monoclinic HfO2 (P21/c), Mn on Hf's site, charge 0, spin 3/2, about C1 symmetry, nucleus: O with 1 Mn at 1.86 Å and 2 Hf at 2.08 to 2.09 Å, 1.86 Å from the atom with the most spin | DD-PBE0 on HSE06 geometries | ¹⁷O hyperfine coupling (A_xx + A_yy + A_zz)/3 0.67 MHz | ¹⁷O axial hyperfine parameter b with A∥ = a + 2b 6.00 MHz | quadrupolar coupling constant χ of oxygen-17 -5.46 MHz | N↑ − N↓ in the atom's Voronoi cell -0.042 electrons
α-quartz SiO2 (P3221), N on O's site next to Sn on Si's site, charge 0, spin 1/2, about C1 symmetry, nucleus: O with 2 Si at 1.61 Å, 3.01 Å from the atom with the most spin | DD-PBE0 on HSE06 geometries | ¹⁷O hyperfine coupling (A_xx + A_yy + A_zz)/3 -2.04 MHz | ¹⁷O axial hyperfine parameter b with A∥ = a + 2b -0.90 MHz | quadrupolar coupling constant χ of oxygen-17 -5.68 MHz | N↑ − N↓ in the atom's Voronoi cell 0.004 electrons
wurtzite ZnO (P63mc), interstitial N, charge +2, spin 1/2, about Cs symmetry, nucleus: O with 1 N at 1.33 Å and 3 Zn at 2.15 to 2.20 Å, 1.33 Å from the atom with the most spin | HSE06 (remark: this charge is never the stable one) | ¹⁷O hyperfine coupling (A_xx + A_yy + A_zz)/3 -19.7 MHz | ¹⁷O axial hyperfine parameter b with A∥ = a + 2b -30.7 MHz | quadrupolar coupling constant χ of oxygen-17 -11.3 MHz | EFG asymmetry parameter η 0.35 | N↑ − N↓ in the atom's Voronoi cell 0.158 electrons | s contribution to the site's PAW-sphere spin magnetisation 0.003 electrons
β-Ga2O3, pair made of O-site N and O-site C, charge 0, spin 1/2, on the O site with 3 Ga at a mean 1.87 Å and the O site with 3 Ga at a mean 1.87 Å, about Cs symmetry, nucleus: O with 3 Ga at 1.84 to 1.96 Å, 3.11 Å from the atom with the most spin, mean of 2 alike | DD-PBE0 on HSE06 geometries (remark: this charge is never the stable one) | ¹⁷O hyperfine coupling (A_xx + A_yy + A_zz)/3 -17.1 MHz | ¹⁷O axial hyperfine parameter b with A∥ = a + 2b -5.20 MHz | quadrupolar coupling constant χ of oxygen-17 6.90 MHz | N↑ − N↓ in the atom's Voronoi cell 0.031 electrons
sapphire (Al2O3), pair made of O-site N and O-site N, charge +1, spin 1/2, about C1 symmetry, nucleus: O with 4 Al at 1.83 to 2.03 Å, 2.87 Å from the atom with the most spin | DD-PBE0 on HSE06 geometries | ¹⁷O hyperfine coupling (A_xx + A_yy + A_zz)/3 -6.37 MHz | ¹⁷O axial hyperfine parameter b with A∥ = a + 2b -2.91 MHz | quadrupolar coupling constant χ of oxygen-17 2.27 MHz | N↑ − N↓ in the atom's Voronoi cell 0.016 electrons
InGaZnO4 (P2/m, no. 10), O-site Se, Ga and Zn ordered in rows, charge +1, spin 1/2, on the O site with 2 Ga and 2 Zn at a mean 2.03 Å, about Cs symmetry, nucleus: O with 1 Ga at 1.86 Å and 2 Zn at 1.97 to 1.99 Å, 2.83 Å from the atom with the most spin, mean of 2 alike | HSE06 (remark: this charge is never the stable one) | ¹⁷O hyperfine coupling (A_xx + A_yy + A_zz)/3 -37.3 MHz | ¹⁷O axial hyperfine parameter b with A∥ = a + 2b -15.4 MHz | quadrupolar coupling constant χ of oxygen-17 4.07 MHz | EFG asymmetry parameter η 0.57 | N↑ − N↓ in the atom's Voronoi cell 0.092 electrons | s contribution to the site's PAW-sphere spin magnetisation 0.005 electrons
HfSiO4 (I4_1/amd, no. 141), pair made of H in an interstitial position and O-site N, charge -1, spin 1/2, about C1 symmetry, nucleus: O with 1 Si at 1.61 Å and 2 Hf at 2.18 Å, 2.18 Å from the atom with the most spin | HSE06 (remark: this charge is never the stable one) | ¹⁷O hyperfine coupling (A_xx + A_yy + A_zz)/3 7.80 MHz | ¹⁷O axial hyperfine parameter b with A∥ = a + 2b -1.37 MHz | N↑ − N↓ in the atom's Voronoi cell 0.043 electrons | s contribution to the site's PAW-sphere spin magnetisation -0.001 electrons | p-projected spin magnetization within the atom's PAW sphere -0.002 electrons
C-type Y2O3, O-site F, charge 0, spin 1/2, about C1 symmetry, nucleus: O with 4 Y at 2.22 to 2.29 Å, 2.22 Å from the atom with the most spin | HSE06 (remark: this charge is never the stable one) | ¹⁷O hyperfine coupling (A_xx + A_yy + A_zz)/3 -12.8 MHz | ¹⁷O axial hyperfine parameter b with A∥ = a + 2b -2.89 MHz | quadrupolar coupling constant χ of oxygen-17 -0.96 MHz | EFG asymmetry parameter η 0.76 | N↑ − N↓ in the atom's Voronoi cell 0.057 electrons | s contribution to the site's PAW-sphere spin magnetisation 0.001 electrons